{"formula": "As1 In4 N3", "sg": "Pmm2, #25", "xc": "LDA", "formation energy [eV atom⁻¹]": -0.07}
{"formula": "Ag1 In2 Pt1", "sg": "P4/mmm, #123", "xc": "PBEsol", "ρ0λ within the basal plane [10⁻¹⁶ Ω m²]": 11.85, "ρ × λ parallel to the c axis [10⁻¹⁶ Ω m²]": 11.64, "VRH Poisson's ratio": 0.430, "speed of sound (longitudinal, polycrystalline) [km s⁻¹]": 3.413, "transverse sound velocity vt of the polycrystalline aggregate [km s⁻¹]": 1.195, "elastic-constant Debye temperature TD [K]": 153.6}